Relaxed structures from a DFT study of the reaction Zn-O + HCl → Zn-Cl + H-O of one molecule with one Zn-O bond in amorphous ZnSnO3

They can include metastable forms, forms that only their symmetry keeps from distorting, and reference structures, such as a clean host or a free molecule. Many lattices were held, and may come from another functional. Learned potentials proposed many of the starting structures, and made any amorphous part.

A cell of the film after the reaction (1 Cl, 1 H, 63 O, 21 Sn and 21 Zn atoms), relaxed in r2SCAN+rVV10:
107
Lattice="10.7481 0.1436 -0.1822 0.1465 10.5261 0.0499 -0.184 0.0464 11.1782" pbc="T T T"
O 6.605 7.493 -0.054
O 6.393 1.889 0.006
O 1.552 6.405 0.245
Sn 4.795 8.175 0.535
O 5.765 9.941 0.665
O 0.094 1.197 0.792
O 9.194 3.891 0.775
Zn 6.298 5.554 0.763
O 4.512 6.216 0.795
Zn 7.91 8.802 0.768
Sn 2.92 5.091 1.056
O 9.379 7.092 1.071
O 3.3 1.235 1.337
O 1.334 3.725 1.378
O 8.961 10.37 1.417
Zn 5.406 1.234 1.641
Sn 0.605 7.425 1.709
O 1.179 9.296 1.887
O 3.914 3.748 2.172
O 7.336 5.255 2.312
Sn 10.416 0.425 2.416
O 7.115 8.153 2.47
O 4.192 8.441 2.451
Zn 2.928 10.133 2.493
Sn 8.459 3.55 2.586
Sn 2.411 2.561 2.715
O 2.2 6.365 2.675
O 6.792 2.462 3.044
Sn 8.562 6.76 2.97
O 1.376 1.031 3.342
O 4.812 0.311 3.368
O 9.599 2.104 3.381
O 10.577 7.284 3.399
O 9.54 4.989 3.513
Sn 5.877 9.104 3.696
Zn 5.158 3.212 3.863
Cl 4.981 5.559 3.917
Sn 3.241 7.425 4.098
O 10.31 9.927 4.118
O 2.607 9.302 4.42
O 3.497 2.388 4.456
H 6.898 5.178 4.571
O 1.24 3.712 4.713
Sn 0.379 5.512 4.735
Zn 7.221 1.552 4.776
O 8.25 7.608 4.761
O 7.071 10.105 4.97
Zn 3.43 0.499 5.106
O 4.962 8.014 5.087
Zn 0.062 2.027 5.178
O 7.503 4.758 5.213
O 2.027 6.451 5.396
Sn 8.955 9.432 5.45
Zn 1.137 9.577 5.615
O 5.867 2.556 5.818
Zn 2.896 3.708 5.829
O 8.791 1.043 5.889
O 1.462 0.902 6.061
O 10.189 5.843 6.346
Zn 8.329 6.428 6.263
O 10.576 8.807 6.507
O 4.325 4.888 6.63
Sn 6.341 4.23 6.83
Zn 4.669 6.875 6.798
O 4.562 10.57 6.803
Zn 6.428 9.898 7.026
O 10.505 2.696 7.183
O 6.65 6.275 7.238
Zn 1.571 7.042 7.228
O 3.216 8.077 7.204
O 8.074 8.869 7.2
Zn 4.847 1.819 7.548
O 3.001 2.74 7.608
O 8.103 3.699 7.698
Zn 10 4.519 7.73
Sn 8.692 1.747 7.776
Sn 1.391 1.551 7.986
O 1.919 5.234 8.14
O 6.79 1.01 8.164
Sn 3.758 9.509 8.436
Sn 9.668 8.673 8.484
O 9.805 0.207 8.553
O 5.497 3.493 8.586
Sn 3.721 4.573 8.681
O 1.906 10.231 8.658
O 5.72 8.968 8.803
O 0.68 7.589 8.852
O 4.631 6.367 8.983
Sn 6.55 6.948 9.183
O 8.587 7.092 9.175
O 4.174 0.816 9.403
O 10.243 4.78 9.69
Zn 0.971 5.878 9.655
O 1.245 2.212 9.884
O 8.864 2.221 9.865
Sn 6.039 0.3 10.007
Zn 7 3.282 10.028
Zn 1.44 8.959 10.17
O 7.891 9.789 10.171
O 7.048 5.177 10.29
O 3.296 8.755 10.366
Sn 9.353 0.34 10.643
O 3.258 4.01 10.565
O 10.398 9.062 10.571
Zn 3.075 1.98 10.687
Zn 8.883 5.786 10.771
Sn 10.581 3.201 10.908

A cell of the film after the gas was taken out (63 O, 21 Sn and 21 Zn atoms), relaxed in r2SCAN+rVV10:
105
Lattice="10.7481 0.1436 -0.1822 0.1465 10.5261 0.0499 -0.184 0.0464 11.1782" pbc="T T T"
O 6.496 1.91 0.039
O 1.499 6.417 0.223
Sn 4.824 8.208 0.529
Zn 6.253 5.531 0.627
O 5.779 9.975 0.726
O 0.159 1.159 0.807
O 9.277 3.883 0.825
Zn 7.922 8.755 0.789
O 4.522 6.279 0.867
O 9.265 7.067 1.009
Sn 2.899 5.195 1.086
O 1.446 3.726 1.395
O 3.501 1.514 1.456
O 9.064 10.289 1.491
Sn 0.485 7.569 1.564
Zn 5.524 1.297 1.76
O 1.28 9.299 2.13
O 7.224 5.151 2.213
O 6.981 8.061 2.402
O 4.08 8.526 2.39
Sn 10.523 0.445 2.464
Sn 8.411 3.489 2.579
O 3.915 4.217 2.563
O 2.101 6.431 2.631
Zn 3.029 10.312 2.551
Sn 2.542 2.749 2.877
Sn 8.435 6.668 2.888
O 6.747 2.408 3.055
O 1.498 1.136 3.331
O 10.462 7.219 3.261
O 4.796 0.236 3.444
O 9.648 2.116 3.385
O 9.342 4.941 3.651
Sn 5.787 8.972 3.696
Zn 5.39 3.756 3.895
Sn 3.017 7.551 3.991
O 10.368 9.976 4.181
O 3.719 2.524 4.515
O 2.706 9.4 4.589
O 1.272 3.757 4.654
Sn 0.295 5.531 4.683
O 4.909 7.45 4.714
O 8.2 7.566 4.673
Zn 7.061 1.46 4.798
O 6.818 4.698 4.942
O 7.018 9.983 4.931
Zn 3.577 0.631 5.14
Zn 0.088 2.059 5.175
O 1.912 6.521 5.351
Sn 8.931 9.364 5.382
Zn 1.157 9.668 5.696
O 8.711 0.959 5.913
Zn 2.889 3.706 5.864
Zn 8.102 6.083 5.867
O 5.89 2.327 6.044
O 1.518 0.998 6.063
O 10.011 5.728 6.249
O 10.573 8.753 6.447
O 4.302 4.877 6.58
Zn 4.743 6.813 6.644
Sn 6.294 4.13 6.793
O 4.607 10.534 6.837
Zn 6.487 9.975 7.08
O 10.508 2.65 7.216
O 6.657 6.216 7.194
Zn 1.692 7.058 7.232
O 3.352 8.036 7.16
O 8.056 8.872 7.153
Zn 4.831 1.79 7.672
O 3.016 2.773 7.659
O 8.089 3.636 7.665
Zn 9.924 4.502 7.726
Sn 8.724 1.678 7.793
Sn 1.439 1.568 8.016
O 1.939 5.262 8.138
O 6.849 0.995 8.289
Sn 9.665 8.596 8.336
Sn 3.829 9.467 8.434
O 5.484 3.514 8.614
O 1.958 10.203 8.569
Sn 3.744 4.616 8.702
O 9.987 10.604 8.673
O 0.7 7.607 8.827
O 5.781 8.981 8.826
O 4.662 6.377 9.005
Sn 6.59 6.949 9.116
O 8.631 7.092 9.17
O 4.211 0.814 9.459
Zn 0.944 5.876 9.637
O 10.265 4.729 9.682
O 1.333 2.193 9.927
O 8.963 2.167 9.873
Zn 7.051 3.255 9.97
Sn 6.087 0.301 10.086
Zn 1.467 8.981 10.085
O 7.089 5.156 10.22
O 7.934 9.756 10.248
O 3.324 8.755 10.341
O 3.327 4.086 10.631
Sn 9.411 0.267 10.697
Zn 3.165 2.052 10.749
Zn 8.892 5.732 10.752
O 10.566 9.005 10.808
Sn -0.101 3.029 11.125
O 6.413 7.532 11.061

A cell of the film with the gas or its products, at a minimum along the reaction's path (1 Cl, 1 H, 63 O, 21 Sn and 21 Zn atoms), relaxed in r2SCAN+rVV10:
107
Lattice="10.7481 0.1436 -0.1822 0.1465 10.5261 0.0499 -0.184 0.0464 11.1782" pbc="T T T"
O 6.589 7.614 -0.066
O 6.73 2.247 0.04
Zn 6.133 5.548 0.449
O 1.525 6.521 0.529
O 10.71 1.232 0.626
O 4.441 6.325 0.616
Sn 4.814 8.269 0.626
O 9.184 3.839 0.66
O 5.674 10.121 0.942
Sn 2.969 5.141 1.131
O 9.153 6.849 1.139
Zn 7.967 8.511 1.125
O 1.407 3.728 1.372
O 3.183 1.254 1.556
Sn 7.738 2.939 1.647
Sn 0.148 7.698 1.603
O 1.358 9.339 1.89
O 4.119 3.639 1.975
O 6.892 4.755 2
Zn 5.059 1.17 2.105
O 9.497 9.218 2.183
Sn 10.575 0.246 2.436
O 4.019 8.446 2.447
O 8.915 1.518 2.503
O 6.699 7.651 2.562
Zn 2.906 10.156 2.768
Sn 2.455 2.778 2.873
O 6.392 2.248 2.993
O 3.102 5.608 3.103
O 9.485 5.066 3.303
Sn 7.818 6.087 3.25
O 1.208 1.333 3.422
O 0.748 7.026 3.416
H 8.869 1.785 3.455
Zn 5.277 3.952 3.545
O 4.568 0.149 3.794
Sn 5.596 8.856 3.779
Sn 2.787 7.3 4.035
O 7.201 9.911 4.307
O 3.687 2.752 4.475
O 2.463 9.189 4.495
O 10.366 10.584 4.482
O 1.204 3.776 4.641
O 6.592 5.014 4.639
O 8.707 7.393 4.551
Zn 6.775 1.332 4.742
Sn 0.155 5.539 4.707
O 4.739 7.475 4.881
Cl 8.916 2.931 4.967
Zn 0.369 2.009 5.169
Sn 8.949 9.346 5.155
Zn 3.662 0.943 5.375
O 1.929 6.219 5.573
Zn 2.851 4.101 5.726
Zn 1.264 9.689 5.852
O 5.909 2.451 6.037
O 8.056 0.534 6.231
O 1.78 0.972 6.162
Zn 8.32 6.626 6.311
O 10.593 8.706 6.308
O 10.039 5.755 6.39
Sn 6.316 4.304 6.592
O 4.331 4.998 6.582
Zn 4.664 6.942 6.755
O 4.646 0.112 6.913
O 8.059 8.578 6.922
O 6.688 6.249 7.195
O 3.283 8.232 7.238
O 10.582 2.561 7.288
Zn 1.782 7.003 7.325
Zn 6.729 10.07 7.298
O 3.093 2.872 7.646
Sn 8.714 1.741 7.673
O 8.081 3.702 7.693
Zn 4.969 1.908 7.771
Zn 10.045 4.463 7.788
Sn 1.584 1.659 8.093
Sn 9.75 8.497 8.152
O 1.948 5.303 8.341
O 5.547 3.664 8.51
Sn 3.906 9.594 8.523
O 9.801 10.482 8.501
O 6.91 1.135 8.588
Sn 3.785 4.656 8.697
O 1.994 10.296 8.701
O 4.675 6.496 8.914
O 0.763 7.63 8.863
O 5.915 9.109 8.921
Sn 6.593 7.056 9.148
O 8.619 7.245 9.206
O 4.291 0.948 9.624
Zn 7.182 3.403 9.613
O 9.146 2.173 9.714
O 10.332 4.801 9.72
Zn 1.031 5.977 9.887
O 1.353 2.171 10.026
O 7.103 5.275 10.144
Zn 1.521 8.965 10.204
Sn 9.518 0.272 10.434
Sn 6.118 0.46 10.356
O 3.392 8.846 10.38
O 3.338 4.082 10.588
O 10.497 8.995 10.716
Zn 8.907 5.738 10.799
Zn 3.145 2.103 10.921
O 7.929 10.092 11.001
Sn -0.106 3.03 11.129

A cell of the film with the gas or its products, at a minimum along the reaction's path (1 Cl, 1 H, 63 O, 21 Sn and 21 Zn atoms), relaxed in r2SCAN+rVV10:
107
Lattice="10.7481 0.1436 -0.1822 0.1465 10.5261 0.0499 -0.184 0.0464 11.1782" pbc="T T T"
O 6.524 7.506 -0.071
Cl 2.449 10.468 0.403
Sn 4.645 8.168 0.473
Zn 6.255 5.545 0.582
O 1.57 6.32 0.594
O 10.611 1.398 0.698
O 4.497 6.206 0.723
O 5.62 9.915 0.669
O 9.486 4.02 0.887
Zn 7.836 8.634 1.008
H 4.506 0.497 1.111
O 9.104 7.017 1.139
O 4.195 1.461 1.198
Sn 3.08 4.97 1.202
O 1.746 3.401 1.345
Zn 5.893 2.415 1.411
Sn 0.196 7.496 1.539
O 8.904 10.269 1.55
O 4.505 3.679 2.122
O 7.17 5.002 2.125
O 0.855 9.19 2.182
O 3.909 8.325 2.369
Sn 10.395 0.448 2.503
Sn 2.948 2.307 2.631
Sn 8.597 3.556 2.579
O 6.756 7.964 2.655
Zn 2.641 9.834 2.793
O 6.954 2.453 3.065
O 1.558 1.026 3.189
O 3.049 5.404 3.166
O 9.697 2.131 3.432
O 0.681 6.779 3.391
O 4.313 0.213 3.582
Sn 7.504 6.33 3.595
O 9.162 5.052 3.799
Sn 5.439 9.037 3.75
Zn 5.302 3.691 3.972
Sn 2.844 7.114 4.051
O 10.39 10.05 4.284
O 3.583 2.688 4.478
O 2.5 8.974 4.574
Zn 7.084 1.425 4.73
O 6.535 5 4.764
O 4.849 7.418 4.767
O 8.615 7.493 4.776
Sn 0.136 5.512 4.863
O 6.927 9.942 4.883
O 0.951 3.724 5.013
Zn 3.395 0.785 5.243
Zn 0.071 2.024 5.236
Sn 8.923 9.434 5.409
O 1.949 6.154 5.612
Zn 2.74 4.016 5.737
O 5.94 2.538 5.827
Zn 1.201 9.508 5.832
O 8.641 0.956 5.914
O 1.536 0.902 6.016
O 10.109 5.854 6.534
O 4.327 4.891 6.555
O 10.51 8.803 6.581
Sn 6.362 4.301 6.701
Zn 4.649 6.839 6.678
Zn 8.454 6.781 6.66
O 4.602 10.559 6.775
Zn 6.467 9.925 7.027
O 3.23 8.06 7.117
O 10.507 2.594 7.213
O 6.685 6.289 7.181
O 8.06 8.81 7.166
Zn 1.66 6.937 7.37
Zn 4.926 1.83 7.524
O 3.061 2.763 7.562
O 8.125 3.682 7.573
Sn 8.714 1.696 7.784
Zn 10.068 4.457 7.83
Sn 1.484 1.585 7.955
O 6.841 0.959 8.215
O 1.944 5.207 8.361
Sn 3.796 9.456 8.37
O 5.562 3.513 8.478
Sn 9.697 8.657 8.524
O 1.93 10.213 8.501
Sn 3.784 4.543 8.662
O 5.77 8.958 8.748
O 9.91 10.658 8.73
O 4.692 6.32 8.882
O 0.702 7.559 8.935
O 8.6 7.06 9.078
Sn 6.547 6.978 9.162
O 4.243 0.784 9.341
Zn 7.15 3.321 9.733
O 1.326 2.274 9.839
O 8.992 2.26 9.817
O 10.335 4.813 9.759
Zn 1.109 5.935 9.909
Sn 6.049 0.228 10.049
O 3.318 8.374 10.061
Zn 1.459 9.02 10.09
O 7.115 5.178 10.199
O 7.853 9.681 10.295
Zn 3.193 2.009 10.554
O 3.488 3.977 10.597
O 10.386 8.973 10.699
Sn 9.245 0.294 10.751
Zn 8.893 5.752 10.828
O 6.553 1.95 10.986
Sn -0.046 3.033 11.097

A cell of the film after the reaction (1 Cl, 1 H, 63 O, 21 Sn and 21 Zn atoms), relaxed in r2SCAN+rVV10:
107
Lattice="10.7481 0.1436 -0.1822 0.1465 10.5261 0.0499 -0.184 0.0464 11.1782" pbc="T T T"
O 6.312 1.941 -0.078
Sn 0.19 3.121 0.051
O 10.521 5.892 0.22
Zn 8.597 5.625 0.321
Zn 5.736 4.555 0.501
O 2.043 6.793 0.579
O 0.139 1.202 0.724
Sn 4.874 8.102 0.652
O 9.208 3.572 0.783
O 5.906 9.923 0.78
O 4.744 6.159 1.008
Zn 7.786 8.854 1.056
O 3.449 1.085 1.175
Sn 3.064 5.22 1.334
O 1.625 3.709 1.435
Sn 0.148 7.446 1.441
O 8.886 10.532 1.456
Zn 5.563 1.184 1.687
O 8.895 7.325 1.716
O 7.224 4.91 1.881
O 0.989 9.262 1.904
O 4.402 3.625 1.973
Sn 10.439 0.434 2.425
O 3.879 8.433 2.399
Sn 2.794 2.406 2.508
Zn 2.742 10.043 2.454
Sn 8.436 3.365 2.583
O 6.559 7.978 2.688
O 6.809 2.234 3.017
O 1.478 1.103 3.244
Sn 7.638 6.377 3.276
O 0.721 6.863 3.3
O 9.733 2.107 3.434
O 3.069 5.505 3.368
O 4.604 0.364 3.521
O 9.204 4.997 3.547
Zn 5.344 3.577 3.74
Sn 5.356 9.03 3.879
Sn 2.701 7.346 4.054
O 10.362 9.872 4.119
O 3.445 2.739 4.351
O 6.515 5.035 4.513
O 2.542 9.277 4.457
Sn 10.634 5.928 4.632
O 8.752 7.36 4.737
Zn 6.96 1.335 4.791
O 4.632 7.501 4.896
O 6.919 9.824 4.939
Zn 0.317 2.123 5.089
Zn 3.415 0.831 5.171
Zn 2.815 4.425 5.185
O 0.89 3.996 5.265
Sn 8.945 9.369 5.375
O 1.684 6.484 5.625
O 5.747 2.575 5.675
Zn 1.16 9.608 5.734
O 8.599 0.88 5.851
O 1.59 0.925 6.083
Sn 6.181 4.386 6.449
O 4.152 4.989 6.506
O 9.845 5.61 6.454
O 10.565 8.796 6.571
H 8.803 4.208 6.721
Zn 8.386 6.782 6.815
Zn 4.56 6.948 6.794
O 4.553 10.591 6.78
O 8.054 3.589 6.932
Zn 6.43 9.886 7.043
O 8.084 8.831 7.13
O 10.543 2.548 7.152
O 6.556 6.278 7.168
Zn 0.533 4.312 7.335
O 3.159 8.188 7.251
Zn 1.554 7.165 7.424
Zn 4.888 1.869 7.489
Sn 8.706 1.695 7.682
O 3.024 2.76 7.737
O 6.78 1.005 8.113
Sn 1.45 1.54 8.068
O 5.599 3.612 8.327
O 1.836 5.279 8.451
Sn 3.779 9.555 8.506
O 9.837 0.194 8.604
Sn 3.724 4.545 8.622
Sn 9.637 8.714 8.583
O 5.734 8.976 8.77
O 1.91 10.259 8.813
O 4.56 6.374 8.933
O 8.495 7.094 8.964
O 0.664 7.631 9.032
Cl 9.849 4.58 9.152
Sn 6.489 6.867 9.249
O 4.25 0.831 9.376
O 8.669 2.162 9.704
Zn 6.992 3.227 9.813
O 1.385 2.414 9.943
Sn 6.077 0.252 10.014
Zn 0.865 6.028 10.075
O 7.926 9.76 10.181
O 6.943 5.097 10.301
Zn 1.513 8.956 10.382
O 3.418 8.828 10.45
Zn 3.297 2.08 10.618
O 3.675 4.07 10.623
Sn 9.287 0.415 10.67
O 10.35 9.037 10.698
O 6.476 7.619 11.088

A cell of the film after the reaction (1 Cl, 1 H, 63 O, 21 Sn and 21 Zn atoms), relaxed in r2SCAN+rVV10:
107
Lattice="10.7481 0.1436 -0.1822 0.1465 10.5261 0.0499 -0.184 0.0464 11.1782" pbc="T T T"
O 6.484 7.507 -0.049
O 6.474 2.047 0.172
O 1.468 6.566 0.434
Zn 6.107 5.493 0.59
Sn 4.707 8.19 0.589
O 10.626 1.359 0.67
O 9.172 3.91 0.737
O 4.374 6.254 0.757
Sn 2.824 5.084 1.001
Zn 7.924 8.481 0.97
O 5.737 9.94 1.062
O 1.397 3.578 1.242
O 9.207 6.959 1.183
O 3.341 1.385 1.494
Sn 0.173 7.835 1.542
O 9.405 9.731 1.647
Zn 5.232 2.013 1.747
O 4.183 3.802 2.023
O 1.328 9.439 1.95
O 7.005 4.99 2.165
Sn 10.572 0.453 2.504
Sn 8.38 3.448 2.481
O 6.783 7.838 2.535
O 4.039 8.467 2.459
Zn 2.962 10.257 2.806
Sn 2.492 2.864 2.871
O 2.239 5.412 2.899
O 6.662 2.559 3.092
Sn 5.825 9.45 3.227
O 9.554 2.084 3.313
O 1.486 1.239 3.413
O 9.285 5.019 3.505
Sn 7.721 6.34 3.458
O 0.537 7.231 3.481
O 4.606 0.475 3.688
Zn 5.277 4.161 3.695
Sn 2.756 7.166 3.811
O 4.492 6.069 3.978
O 7.499 10.214 4.033
O 3.675 2.945 4.505
O 2.677 9.004 4.509
O 10.578 10.39 4.451
Sn 0.219 5.519 4.603
H 5.145 6.435 4.59
O 8.757 7.548 4.647
Zn 6.914 1.494 4.721
O 1.056 3.684 4.729
O 6.806 5.097 4.84
Zn 0.253 1.9 5.089
Zn 3.709 1.101 5.347
Sn 8.997 9.51 5.265
O 1.981 6.167 5.487
Cl 5.67 8.288 5.49
Zn 2.787 4.156 5.791
Zn 1.445 9.545 5.838
O 5.913 2.522 6.021
O 8.246 0.789 6.111
O 1.788 0.938 6.093
O 10.133 5.819 6.319
Zn 8.403 6.735 6.421
O 10.607 8.827 6.461
Sn 6.374 4.328 6.719
O 4.37 5.018 6.652
O 4.551 0.185 6.916
Zn 4.384 6.911 6.989
O 8.102 8.769 7.025
O 10.483 2.518 7.129
Zn 1.485 6.975 7.197
O 3.063 8.239 7.241
O 6.811 6.23 7.33
Zn 6.596 10.013 7.299
O 8.148 3.68 7.532
O 3.063 2.863 7.628
Zn 10.013 4.452 7.665
Sn 8.64 1.728 7.822
Zn 4.979 1.921 7.765
Sn 1.497 1.649 7.975
O 1.93 5.296 8.272
Sn 9.719 8.643 8.329
O 6.797 1.048 8.522
Sn 3.81 9.616 8.477
O 5.572 3.63 8.602
Sn 3.749 4.591 8.703
O 1.921 10.317 8.671
O 9.791 10.617 8.709
O 0.7 7.604 8.858
O 5.756 9.016 8.887
O 4.618 6.437 8.98
Sn 6.557 7.006 9.195
O 8.588 7.264 9.256
O 4.176 0.862 9.62
O 10.238 4.801 9.649
Zn 0.961 5.952 9.802
O 1.199 2.175 9.898
O 8.881 2.213 9.86
Zn 7.045 3.323 10.002
Zn 1.479 8.989 10.118
O 7.072 5.235 10.248
Sn 5.983 0.388 10.358
O 3.328 8.835 10.356
O 3.261 4.012 10.559
O 7.767 9.828 10.603
Sn 9.324 0.235 10.717
O 10.487 9.02 10.652
Zn 2.939 1.999 10.843
Zn 8.883 5.796 10.832
Sn 10.529 3.191 10.87

A cell of the film with the gas or its products, at a minimum along the reaction's path (1 Cl, 1 H, 63 O, 21 Sn and 21 Zn atoms), relaxed in r2SCAN+rVV10:
107
Lattice="10.8357 0.1535 0.0463 0.1577 10.8303 0.1235 0.0515 0.1211 10.7823" pbc="T T T"
Sn 1.011 4.54 0.189
Zn 6.088 4.727 0.338
O 5.286 0.981 0.406
Sn 9.14 2.74 0.417
O 1.45 8.649 0.506
O 7.449 10.366 0.64
Sn 3.844 2.387 0.713
O 4.101 9.254 0.684
Zn 3.655 7.287 0.772
Zn 7.933 8.361 0.956
O 9.737 9.11 1.045
O 2.701 4.089 1.113
O 8.806 6.649 1.176
O 0.202 2.942 1.311
O 7.764 4.123 1.274
Zn 2.297 10.31 1.252
Sn 5.629 10.081 1.644
O 5.043 5.919 1.682
Sn 10.927 7.615 1.688
Sn 9.304 10.867 1.862
O 8.277 1.782 2.003
O 6.396 8.297 2.064
O 2.715 1.597 2.29
O 4.861 3.238 2.324
O 2.534 6.758 2.341
Zn 8.88 5.231 2.533
Zn 6.791 3.019 2.558
O 10.796 5.828 2.657
Sn 3.548 4.885 2.784
O 10.85 0.578 2.851
Sn 0.877 2.292 3.112
O 2.837 9.953 3.097
Sn 6 6.733 3.315
O 0.39 8.44 3.371
O 5.506 10.833 3.509
O 2.018 3.963 3.748
O 8.68 10.183 3.65
O 7.46 5.411 3.801
Sn 2.37 8.146 3.918
Sn 3.457 0.753 4.004
O 10.217 3.616 4.02
O 4.39 7.999 4.032
Zn 7.202 0.573 4.29
O 7.046 2.486 4.419
O 4.759 5.33 4.391
Sn 0.463 5.146 4.544
Sn 10.555 10.208 4.615
O 6.917 7.836 4.732
O 1.679 1.415 4.816
Zn 8.8 2.912 5.047
O 1.939 6.49 4.959
Zn 5.65 3.675 5.087
O 4.273 2.244 5.245
Sn 5.462 9.062 5.355
O 1.514 9.422 5.435
O 9.625 1.047 5.484
O 9.836 6.337 5.514
Zn 7.849 6.308 5.659
O 3.965 10.404 5.854
Zn 2.534 2.889 6.105
O 6.627 10.569 6.057
O 9.804 9.244 6.163
O 1.067 4.201 6.314
O 6.576 4.821 6.545
Zn 4.989 6.019 6.522
Zn 4.886 1.083 6.805
Zn 2.278 5.815 6.763
O 5.019 7.88 6.875
Zn 8.106 9.694 6.907
O 8.653 3.055 7.011
Sn 2.202 10.358 7.051
O 3.744 4.727 7.214
Sn 10.082 7.544 7.168
O 7.977 7.735 7.246
O 2.816 1.312 7.515
Sn 9.698 1.341 7.459
O 1.25 7.178 7.544
O 5.992 2.029 8.043
Zn 10.883 4.292 8.04
O 0.461 10.67 7.992
Sn 7.128 3.698 8.159
O 9.753 5.84 8.188
Zn 6.345 8.361 8.269
O 8.52 10.904 8.497
O 10.71 2.488 8.648
O 2.735 9.263 8.651
O 5.718 10.187 8.897
Zn 1.664 1.859 9.092
O 10.306 8.432 9.092
Zn 3.573 4.793 9.155
O 1.789 3.875 9.288
Sn 1.475 7.822 9.443
O 7.313 5.168 9.483
Sn 6.741 0.773 9.562
Cl 5.066 6.935 9.581
Zn 3.958 10.327 9.721
O 7.815 2.464 9.764
Zn 10.123 10.209 9.759
O 7.682 7.869 9.884
Sn 9.011 6.231 9.994
H 6.862 7.36 10.097
O 4.848 3.714 10.17
O 2.597 6.3 10.178
O 9.966 4.444 10.299
O 2.715 1.021 10.493
O 0.219 6.492 10.687
O 9.955 0.938 10.814

A cell of the film after the reaction (1 Cl, 1 H, 63 O, 21 Sn and 21 Zn atoms), relaxed in r2SCAN+rVV10:
107
Lattice="10.8357 0.1535 0.0463 0.1577 10.8303 0.1235 0.0515 0.1211 10.7823" pbc="T T T"
O 9.861 0.701 0.089
O 1.221 9.018 0.26
O 5.327 1.027 0.369
Sn 0.832 4.542 0.359
Zn 6.223 4.852 0.354
Sn 9.092 2.628 0.468
Sn 3.837 2.42 0.622
O 7.421 10.256 0.634
O 4.019 9.363 0.665
Zn 3.727 7.367 0.815
O 8.055 6.313 0.938
Zn 7.725 8.182 0.901
O 2.655 4.177 1.1
O 0.169 2.815 1.299
O 7.662 3.888 1.337
O 9.555 8.781 1.296
Zn 2.3 10.425 1.256
Sn 0.352 7.56 1.63
Sn 5.595 10.118 1.615
O 4.86 5.938 1.829
Sn 9.23 10.655 1.861
O 8.246 1.592 2.018
O 6.249 8.317 2.14
O 2.651 1.554 2.19
O 2.308 7.122 2.18
O 4.786 3.103 2.341
Zn 8.73 5.256 2.418
Zn 6.698 2.751 2.532
O 10.693 5.809 2.49
O 10.819 0.484 2.825
Sn 3.586 4.696 2.834
Sn 0.821 2.181 3.095
O 2.89 9.965 3.099
O 5.366 0.155 3.289
Sn 5.887 6.747 3.408
O 0.352 8.44 3.451
O 1.951 3.895 3.681
O 8.649 10.137 3.728
O 7.418 5.468 3.797
Sn 3.508 0.787 3.928
O 10.202 3.563 3.974
Sn 2.333 8.214 3.965
Zn 7.149 0.503 4.296
O 4.303 7.963 4.254
O 7.027 2.434 4.432
Sn 0.413 5.109 4.439
O 4.696 5.26 4.425
Sn 10.523 10.203 4.634
O 1.708 1.362 4.779
O 1.943 6.409 4.785
O 6.826 7.826 4.819
Zn 8.8 2.831 4.999
Zn 5.704 3.707 5.078
O 4.257 2.293 5.186
O 9.72 1.064 5.514
O 9.852 6.307 5.467
O 1.508 9.433 5.473
Zn 7.867 6.302 5.623
Sn 5.409 8.991 5.583
O 3.988 10.455 5.841
Zn 2.491 2.873 6.009
O 6.605 10.54 6.085
O 1.092 4.202 6.248
O 9.829 9.25 6.198
O 6.595 4.79 6.528
Zn 2.387 5.793 6.576
Zn 4.886 1.157 6.748
Zn 5.153 6.023 6.906
Zn 8.111 9.657 6.898
O 8.645 3.035 6.956
Sn 2.228 10.485 6.984
Sn 10.152 7.515 7.107
O 8.041 7.665 7.206
O 5.086 7.877 7.164
O 3.775 4.827 7.38
O 1.318 7.109 7.449
O 2.829 1.438 7.461
Sn 9.682 1.372 7.502
Zn 0.175 4.194 7.99
O 0.559 10.841 8.001
O 5.955 1.995 8.067
Sn 7.127 3.613 8.113
O 9.857 5.857 8.215
O 8.513 10.901 8.426
Zn 6.53 8.315 8.478
O 2.774 9.336 8.537
O 10.673 2.569 8.701
O 10.479 8.61 8.923
O 5.76 10.135 8.944
Zn 1.684 2.015 9.031
Zn 3.517 4.948 9.302
O 7.288 5.117 9.331
Sn 1.55 7.866 9.311
O 1.71 4.043 9.401
H 8.996 8.576 9.431
Sn 6.794 0.711 9.546
O 7.865 2.401 9.721
O 8.157 8.12 9.722
Zn 3.972 10.363 9.666
Zn 10.71 10.329 9.818
Sn 8.911 6.16 9.927
Cl 5.465 7.047 10.01
O 4.855 3.855 10.23
O 2.74 6.568 10.157
O 2.749 1.115 10.375
O 9.85 4.441 10.449
O 0.176 6.559 10.692
